Simulation summary

Within r2SCAN, AgIn2PS2 (space group #119) is found to have an enthalpy of formation of -0.50 eV per atom.
Ba2IrPtO6 (space group #225) was studied in r2SCAN (remark: not the ground state), where its enthalpy of formation equals -1.61 eV per atom.
Within HSE06, Ba2MgSeO6 (space group #225) is found to have an enthalpy of formation of -2.06 eV per atom.
Within optB88-vdW, CuRhS2 (space group R-3m) is found to have an enthalpy of formation of -0.54 eV per atom.
Ga2SeTe2 (space group #44) was studied in r2SCAN, where its enthalpy of formation equals -0.49 eV per atom.
NbSe2H (space group #160) was studied in RPA@r2SCAN, where its enthalpy of formation equals -0.82 eV per atom.
MoCo2Al3 (space group #123) was studied in LDA, where its enthalpy of formation equals -0.46 eV per atom.
BaAl2PbO6 (space group #148) was studied in HSE06, where its enthalpy of formation equals -2.35 eV per atom.
Within r2SCAN+D3(BJ)-ATM, K2ZrCl2I4 (space group #12) is found to have an enthalpy of formation of -1.84 eV per atom.
Pb3Mg2S5 (space group #166) was studied in PET-OMAD-S (machine-learned potential), where its enthalpy of formation equals -0.88 eV per atom.
Within HSE06, ScMnNi4 (space group #216) is found to have an enthalpy of formation of -0.37 eV per atom.
Ti2Nb2C3 (space group #139) was studied in r2SCAN, where its enthalpy of formation equals -0.79 eV per atom.
Al4Pb (space group #87) was studied in r2SCAN, where its enthalpy of formation equals 0.28 eV per atom.
CsLi2P (space group #166) was studied in PBEsol+D3(BJ), where its enthalpy of formation equals -0.64 eV per atom.
Sn4PbSeTe4 (space group R3m) was studied in PBEsol, where its enthalpy of formation equals -0.34 eV per atom.
LiICl2 (space group #194) was studied in PBEsol+D3(BJ), where its enthalpy of formation equals -1.21 eV per atom.
Within HSE06, ZnPbAs2 (space group #122) is found to have an enthalpy of formation of -0.11 eV per atom.
Ca2AuMg (space group P4/mmm) was studied in MACE-MPA-0 (machine-learned potential), where its enthalpy of formation equals -0.39 eV per atom.
Within r2SCAN, PbSe2 (space group #227) is found to have an enthalpy of formation of -0.11 eV per atom.
Within PBEsol, LiBaOH (space group P4/nmm) is found to have an enthalpy of formation of -1.59 eV per atom.
Within optB88-vdW, K3RbCl4 (space group Cmmm) is found to have an enthalpy of formation of -2.47 eV per atom.
LiCdPO4 (space group I-4) was studied in optB88-vdW, where its enthalpy of formation equals -2.10 eV per atom.
BiInS3 (space group P21/m) was studied in HSE06 (remark: doubtful: it includes the strain energy of another functional's geometry), where its enthalpy of formation equals -0.50 eV per atom.
Within r2SCAN, HfTi5C3N3 (space group #99) is found to have an enthalpy of formation of -1.49 eV per atom.
AuBiF4 (space group #141) was studied in LDA (remark: doubtful: it includes the strain energy of another functional's geometry), where its enthalpy of formation equals -1.74 eV per atom.
FeNiCo2Ge8 (space group #71) was studied in r2SCAN, where its enthalpy of formation equals 0.09 eV per atom.
Zr5Ni3 (space group #123) was studied in HSE06, where its enthalpy of formation equals -0.25 eV per atom.
Na2Sb2STe2Se (space group #1) was studied in AM05, where its enthalpy of formation equals -0.52 eV per atom.
Within MACE-MPA-0 (machine-learned potential), LuZr2N3 (space group I4/mmm) is found to have an enthalpy of formation of -1.82 eV per atom.
Within HSE06, TiCu2 (space group P4/nmm) (remark: doubtful: it includes the strain energy of another functional's geometry) is found to have an enthalpy of formation of -0.05 eV per atom.
ScPt2Ga (space group #139) was studied in r2SCAN, where its enthalpy of formation equals -1.05 eV per atom.
Within PBEsol, MgZn2Se3 (space group Pmn21) is found to have an enthalpy of formation of -0.84 eV per atom.